DFT results

We ran transition-state theory on HSE06-D3(BJ)//r²SCAN+rVV10 (no better than guessing on published processes) on the initial uptake of Mo(CO)6 with no inhibitor on H-terminated Si(110) with every top Si atom bearing one H, relative to amorphous SiO2 carrying 4.1 OH per nm² (at 10 Pa precursor) (remark: r2SCAN+rVV10 missed its lab check on sticking probabilities; first steps on ideal surfaces, not a film's selectivity; one patch of a glass that a learned potential made; the slab has a lower form; this approach missed its lab check on selectivity) and found that its log10[R(H/Si(110))/R(SiO2)] at T = 150 °C is -7.9, its log10[R(H/Si(110))/R(SiO2)] at T = 250 °C is -6.2 and its log10[R(H/Si(110))/R(SiO2)] at T = 350 °C is -5.0.